First-principles data

WSbBr [P-6m2, no. 187]; PBE+D3(BJ); average volume per atom 21.4 Å³/atom
CdI2-type magnesium dibromide, (0001) biaxial strain, ε = +1%; PBE+D3(BJ); total energy per atom referenced to zero strain 1.054 meV per atom; mean in-plane stress σ_∥ (positive = tensile) 0.706 GPa